Simulation summary

[LAK on r²SCAN geometries] amorphous ternary oxide containing indium and gallium in a mole ratio of 1 to 1, In atom (bonded to 6 O; 3.26 Å from the defect) at an O vacancy (charge +2; the missing O was bonded to 2 In and 1 Ga; nearest metals In at 2.1 Å, Ga at 2.5 Å, In at 2.6 Å, In at 3.2 Å and In at 3.3 Å) (remark: such values missed their lab check, which had only other elements; a learned potential made the glass; includes a lasting rearrangement of the glass): quadrupole coupling constant C_Q of ¹¹⁵In = 203 MHz
[LAK on r²SCAN geometries] non-crystalline In–Ga–Zn oxide with [In]:[Ga]:[Zn] = 5:1:3, In atom (bonded to 6 O; 3.36 Å from the defect) at an O vacancy (charge +2; the missing O was bonded to 3 In and 1 Ga; nearest metals In at 2.3 Å, In at 2.3 Å, Ga at 2.5 Å, In at 2.6 Å and In at 3.4 Å) (remark: such values missed their lab check, which had only other elements; a learned potential made the glass): quadrupole coupling constant C_Q of ¹¹⁵In = 248 MHz
[LAK on r²SCAN geometries] amorphous ternary oxide containing indium and gallium in a mole ratio of 3 to 1, In atom (bonded to 6 O at 2.14 to 2.24 Å), defect-free, quenched sample 4 (remark: such values missed their lab check, which had only other elements; a learned potential made the glass): quadrupole coupling constant C_Q of ¹¹⁵In = -100 MHz
[HSE06 on r²SCAN geometries] amorphous In2O3, In atom (bonded to 5 O at 2.10 to 2.20 Å), defect-free, quenched sample 2 (remark: such values missed their lab check, which had only other elements; a learned potential made the glass; the sign means little, as η is near 1): quadrupole coupling constant C_Q of ¹¹⁵In = 205 MHz